[DFT-r2SCAN] (010)-oriented V2CuGa surface (P2_1/m), 7.8 Å thick layer: average DOS within approximately ±0.2 eV of the Fermi level = 0.678 states/eV per atom
[HISS] (010)-oriented CoAl2Si2 surface (C2/m), 3.7 Å thick layer: average DOS within approximately ±0.2 eV of the Fermi level = 0.207 states/eV per atom
[vdW-DF] (11-20)-oriented Ge2Si7C surface (R3m), 7.5 Å thick layer: average DOS within approximately ±0.2 eV of the Fermi level = 0.305 states/eV per atom
[optB88-vdW] (100)-oriented LaRhSi2 surface (P2_1/m), 8.8 Å thick layer: average DOS within approximately ±0.2 eV of the Fermi level = 0.484 states/eV per atom
[DFT-r2SCAN] (10-10)-oriented Ti2ZnN surface (P6_3/mmc), 5.2 Å thick layer: average DOS within approximately ±0.2 eV of the Fermi level = 0.719 states/eV per atom
[DFT-r2SCAN] (10-10)-oriented CePd2In surface (P6_3/mmc), 4.0 Å thick layer: average DOS within approximately ±0.2 eV of the Fermi level = 0.778 states/eV per atom, near-EF spin polarization = 14.77 %, maximum spin magnetic moment on a single atom = 1.056 μ_B
[DFT-PBEsol] (11-20)-oriented Zr3TiAs4 surface (P3m1), 3.7 Å thick layer: average DOS within approximately ±0.2 eV of the Fermi level = 0.547 states/eV per atom
[DFT (LDA)] NaO3 (Imm2), (010) surface, 13.5 Å film: average DOS within approximately ±0.2 eV of the Fermi level = 0.343 states/eV per atom